Calculated properties

HSE06 gives trigonal Ta5ZrC3 (P3m1, #156) a DOS within ~0.2 eV of E_F of 0.353 states/eV per atom.

r2SCAN predicts that orthorhombic HfTaNbC3 (Imm2, #44) has a DOS within ~0.2 eV of E_F of 0.279 states/eV per atom.

vdW-DF3-opt2 gives cubic CdSn (Pm-3m, #221) a DOS within ~0.2 eV of E_F of 0.483 states/eV per atom.

PBEsol gives orthorhombic TiIr (Cmmm, #65) ((001) biaxial strain, ε = -1.5%) a DOS within ~0.2 eV of E_F of 0.768 states/eV per atom, a mean Fermi velocity ⟨v_F⟩ of 3.812 10⁵ m/s, an E_strained − E_unstrained of 9.453 meV atom⁻¹ and an average in-plane stress (σ_xx + σ_yy)/2 (tensile > 0) of -7.066 GPa.

HISS predicts that AuZn4 (I4/mmm) (remark: doubtful: this method may have relaxed the cell to another structure than the given one) has a DOS within ~0.2 eV of E_F of 0.212 states/eV per atom.

rev-vdW-DF2 gives Y2ZrP3 (I4/mmm) a DOS within ~0.2 eV of E_F of 0.266 states/eV per atom.

LDA gives L12 TiZn3 (Pm-3m, #221) a DOS within ~0.2 eV of E_F of 0.759 states/eV per atom, a mean Fermi velocity ⟨v_F⟩ of 3.683 10⁵ m/s, a VRH shear modulus G of 54.08 GPa, a VRH-averaged elastic modulus E of 142.0 GPa, a C11 of 159.5 GPa and a C12 of 109.7 GPa.

r2SCAN gives LaPtIn3 (I4mm) (+1% biaxial strain in the (001) plane) a DOS within ~0.2 eV of E_F of 0.457 states/eV per atom, an E_strained − E_unstrained of -0.054 meV atom⁻¹ and an average in-plane stress (σ_xx + σ_yy)/2 (tensile > 0) of -0.040 GPa.

vdW-DF-cx gives PtLi2Cu4 (I4/mmm) a DOS within ~0.2 eV of E_F of 0.260 states/eV per atom.

HSE06 gives tetragonal Hf2RuPd (P4/mmm, #123) a DOS within ~0.2 eV of E_F of 0.549 states/eV per atom and a mean Fermi velocity ⟨v_F⟩ of 5.566 10⁵ m/s.

HSE06 predicts that tetragonal MgMnCo2 (P4/mmm, #123) (biaxially strained by -2.25% in the (001) plane, cell otherwise fixed) (remark: doubtful: it relaxed to a cell whose proportions differ from the given one's by over 8%) has a DOS within ~0.2 eV of E_F of 0.386 states/eV per atom, a spin polarization P close to the Fermi level of -26.57 %, a maximum site-projected spin moment of 4.049 μB, an E_strained − E_unstrained of 8.196 meV atom⁻¹ and an average in-plane stress (σ_xx + σ_yy)/2 (tensile > 0) of -4.011 GPa.

WC gives trigonal Ti2Os (P-3m1, #164) a DOS within ~0.2 eV of E_F of 0.921 states/eV per atom, a spin polarization P close to the Fermi level of 0.40 % and a maximum site-projected spin moment of 0.831 μB.

r²SCAN+rVV10 gives rhombohedral Ti3S (R-3c, #167) a DOS within ~0.2 eV of E_F of 0.931 states/eV per atom.

PBEsol gives orthorhombic Ta2NbWRu2 (Cmmm, #65) a DOS within ~0.2 eV of E_F of 0.725 states/eV per atom, a VRH shear modulus G of 104.0 GPa, a VRH-averaged elastic modulus E of 276.1 GPa, a direction-averaged Drude plasma frequency of 4.300 eV, a direction-averaged ρλ of 12.63 10⁻¹⁶ Ω m² and a Voigt-Reuss-Hill Poisson ratio ν_VRH of 0.328.

HSE06 predicts that trigonal W2Si (P-3m1, #164) (constrained to the W2Al lattice) has a DOS within ~0.2 eV of E_F of 0.525 states/eV per atom and a mean Fermi velocity ⟨v_F⟩ of 7.162 10⁵ m/s.

LDA gives rhombohedral hafnium indium carbide (R3m, #160) a DOS within ~0.2 eV of E_F of 0.253 states/eV per atom, a mean Fermi velocity ⟨v_F⟩ of 6.082 10⁵ m/s, a direction-averaged Drude plasma frequency of 3.971 eV, an intraband plasma frequency ω_p (E ∥ ab) of 4.738 eV, a Drude plasma frequency for light polarized along c of 1.553 eV and a direction-averaged ρλ of 21.57 10⁻¹⁶ Ω m².

r²SCAN+SOC predicts that trigonal SrLaAg2Si2 (P-3m1, #164) has a DOS within ~0.2 eV of E_F of 0.412 states/eV per atom.

PBEsol predicts that monoclinic MgRuGe2O6 (C2/m, #12) has a DOS within ~0.2 eV of E_F of 0.189 states/eV per atom, a VRH shear modulus G of 57.94 GPa, a VRH-averaged elastic modulus E of 146.8 GPa, a Voigt-Reuss-Hill Poisson ratio ν_VRH of 0.267, a longitudinal sound speed in the polycrystalline material of 5.712 km/s and a transverse acoustic velocity v_T in polycrystalline form of 3.222 km/s.

HSE06 gives InSn (P4/mmm) (at 2 GPa) a DOS within ~0.2 eV of E_F of 0.430 states/eV per atom and a mean Fermi velocity ⟨v_F⟩ of 12.38 10⁵ m/s.

PBEsol gives AuInSe2 (R-3m) a DOS within ~0.2 eV of E_F of 0.111 states/eV per atom.

OFR2 gives rhombohedral CaNi3 (R-3m, #166) a DOS within ~0.2 eV of E_F of 0.952 states/eV per atom and a mean Fermi velocity ⟨v_F⟩ of 2.835 10⁵ m/s.

optB88-vdW gives trigonal Fe7Al2 (P-3m1, #164) ((0001) biaxial strain, ε = +2.4%) a DOS within ~0.2 eV of E_F of 0.780 states/eV per atom, a spin polarization P close to the Fermi level of -23.84 % and a maximum site-projected spin moment of 2.399 μB.

HSE06 predicts that tetragonal Y3Fe2Zn (P4/mmm, #123) has a DOS within ~0.2 eV of E_F of 0.495 states/eV per atom, a spin polarization P close to the Fermi level of -2.99 % and a maximum site-projected spin moment of 3.408 μB.

MN15-L predicts that cubic BaAg5 (F-43m, #216) has a DOS within ~0.2 eV of E_F of 0.665 states/eV per atom.

r²SCAN+rVV10 gives LaTiBN (P4/nmm) (on the lattice of LaRuBN) a DOS within ~0.2 eV of E_F of 0.759 states/eV per atom.

r2SCAN gives orthorhombic Sn3C (Imm2, #44) a DOS within ~0.2 eV of E_F of 0.201 states/eV per atom.

AM05 gives ZrTi2NbN4 (P4/mmm) a DOS within ~0.2 eV of E_F of 0.410 states/eV per atom.

HSE06 gives TaNi (P4/nmm) (+0.75% biaxial strain in the (001) plane) a DOS within ~0.2 eV of E_F of 0.414 states/eV per atom, a mean Fermi velocity ⟨v_F⟩ of 5.617 10⁵ m/s, an E_strained − E_unstrained of 1.691 meV atom⁻¹ and an average in-plane stress (σ_xx + σ_yy)/2 (tensile > 0) of 2.652 GPa.

optB86b-vdW gives orthorhombic Au4CuGa (Cmmm, #65) a DOS within ~0.2 eV of E_F of 0.331 states/eV per atom.

MVS predicts that cubic CoNiZnSi (F-43m, #216) has a DOS within ~0.2 eV of E_F of 0.430 states/eV per atom, a mean Fermi velocity ⟨v_F⟩ of 4.953 10⁵ m/s, a spin polarization P close to the Fermi level of -22.20 % and a maximum site-projected spin moment of 0.964 μB.

WC predicts that HfPdCuIn (F-43m) has a DOS within ~0.2 eV of E_F of 0.383 states/eV per atom and a mean Fermi velocity ⟨v_F⟩ of 5.141 10⁵ m/s.

optPBE-vdW predicts that orthorhombic TaIrSi2 (Pmc21, #26) has a DOS within ~0.2 eV of E_F of 0.319 states/eV per atom.